Simulation summary

Compound	Space group	Case	Method	Interatomic distance of the Si-Si neighbours stretched most by the load at 17.5% strain in shear [Å]	Interatomic distance of the Si-Si neighbours stretched most by the load at 21% strain in shear [Å]
titanium disilicide	No. 70	C54-type structure, setting with b < a < c, sheared along [010] on the (001) plane, remaining stresses relaxed to zero	r2SCAN meta-GGA	2.683	2.728